Simulation summary

[r2SCAN+rVV10] free-standing HfO2 slab (parent phase: tetragonal P42/nmc, orientation: (101), cation layers: 6), clean film indexed on a 3.6 × 3.6 × 5.2 Å cell, 1 Ti_Hf per 45 Å² surface supercell, dopants at the slab centre (remark: not checked against measurements): layer-resolved mean bond-vector change on doping, cation layer 1 from either surface, face-averaged = 0.06 Å, layer-resolved mean bond-vector change on doping, cation layer 2 from either surface, face-averaged = 0.09 Å, layer-resolved mean bond-vector change on doping, cation layer 3 from either surface, face-averaged = 0.14 Å
[r2SCAN+rVV10] a free-standing (100) film of 6 cation layers cut from polar orthorhombic (Pca21) HfO2, polar axis c, 1×2 cell, bare, doped with 2 Lu for Hf and 1 O vacancy per 51 Å² cell, dopants in the middle layers (remark: not checked against measurements; the doped film is only metastable): layer-resolved mean bond-vector change on doping, cation layer 1 from either surface, face-averaged = 0.18 Å, layer-resolved mean bond-vector change on doping, cation layer 2 from either surface, face-averaged = 0.22 Å, layer-resolved mean bond-vector change on doping, cation layer 3 from either surface, face-averaged = 0.22 Å
[r2SCAN+rVV10] free-standing wz-ZnO(10-10) (bulk space group P6_3mc, thickness of 6 cation layers), 2 × 1 lateral supercell, no passivation, In_Zn ×1 and N_O ×1 per 34 Å² cell, dopants in the mid-slab layers (remark: not checked against measurements): layer-resolved mean bond-vector change on doping, cation layer 1 from either surface, face-averaged = 0.01 Å, layer-resolved mean bond-vector change on doping, cation layer 2 from either surface, face-averaged = 0.02 Å, layer-resolved mean bond-vector change on doping, cation layer 3 from either surface, face-averaged = 0.09 Å
[r2SCAN+rVV10] free-standing ZrO2 slab (parent phase: polar orthorhombic Pca21, orientation: (111), cation layers: 6), polar axis c, with 1 × (OH⁻ added on the positive face and H⁺ added on the negative face), doped with 1 Ge for Zr per 46 Å² cell, dopants in the middle layers (remark: not checked against measurements): dopant-induced mean bond-vector change of cation layer 1 (layers counted from the polarization's positive face) = 0.01 Å, dopant-induced mean bond-vector change of cation layer 2 (layers counted from the polarization's positive face) = 0.03 Å, dopant-induced mean bond-vector change of cation layer 3 (layers counted from the polarization's positive face) = 0.09 Å, dopant-induced mean bond-vector change of cation layer 4 (layers counted from the polarization's positive face) = 0.23 Å, dopant-induced mean bond-vector change of cation layer 5 (layers counted from the polarization's positive face) = 0.09 Å, dopant-induced mean bond-vector change of cation layer 6 (layers counted from the polarization's positive face) = 0.02 Å
[r2SCAN+rVV10] free-standing Hf0.5Zr0.5O2 slab (parent phase: polar orthorhombic Pca21, orientation: (100), cation layers: 6), polar axis c, Hf and Zr in alternate planes, 1×2 cell, bare, doped with 2 N for O and 1 O vacancy per 51 Å² cell, dopants in the outermost cation layer at the face with the lower vacuum level before doping (remark: not checked against measurements; the doped film is only metastable): average bond-vector distortion on doping, cation layer 1 counted from the higher-vacuum-level face of the undoped film = 0.12 Å, average bond-vector distortion on doping, cation layer 2 counted from the higher-vacuum-level face of the undoped film = 0.15 Å, average bond-vector distortion on doping, cation layer 3 counted from the higher-vacuum-level face of the undoped film = 0.19 Å, average bond-vector distortion on doping, cation layer 4 counted from the higher-vacuum-level face of the undoped film = 0.26 Å, average bond-vector distortion on doping, cation layer 5 counted from the higher-vacuum-level face of the undoped film = 0.39 Å, average bond-vector distortion on doping, cation layer 6 counted from the higher-vacuum-level face of the undoped film = 0.68 Å